DFT results

Pt2Tl3 [P-3m1] | HSE12s | bulk elastic modulus: 90 GPa
Cd3Hg2STe4 [R3m] | r²SCAN | bulk elastic modulus: 43 GPa
TiPtGa [P6_3/mmc] | MACE-MPA-0 (machine-learned potential) | bulk elastic modulus: 158 GPa
Cr4MgGa [P4/nmm] | GGA-PBEsol (remark: not the ground state; doubtful) | bulk elastic modulus: 140 GPa
CsNbS2 [P-6m2] | PET-OMat-S (machine-learned potential) | bulk elastic modulus: 70 GPa
Mg5RhZn [P4/mmm] | AM05 | bulk elastic modulus: 57 GPa
MnFeNi4Ga2 [P4/mmm] | GGA-PBEsol | bulk elastic modulus: 189 GPa
Hf4WN4 [I4/m] | MACE-MPA-0 (machine-learned potential) | bulk elastic modulus: 246 GPa
Ti2Cu3Al [Cmmm] | GGA-PBEsol | bulk elastic modulus: 142 GPa
Mn3As2O8 [P-1] | MACE-MPA-0 (machine-learned potential) (remark: not the ground state) | bulk elastic modulus: 58 GPa
ordered In0.5Al0.5S [Cm] | PET-OMAD-S (machine-learned potential) | bulk elastic modulus: 24 GPa
Fe2NiB2 [P4/mbm] | SevenNet-0 (machine-learned potential) | bulk elastic modulus: 259 GPa
TiRu3 [Imm2] | PET-OMat-S (machine-learned potential) | bulk elastic modulus: 219 GPa
Mn3Ag2 [I4/mmm] | GGA-PBEsol (remark: doubtful) | bulk elastic modulus: 127 GPa
MgZn3Se2Te2 [Pmm2] | GGA-PBEsol | bulk elastic modulus: 53 GPa
Ti5Cr3 [P4/mmm] | PET-OMat-S (machine-learned potential) | bulk elastic modulus: 112 GPa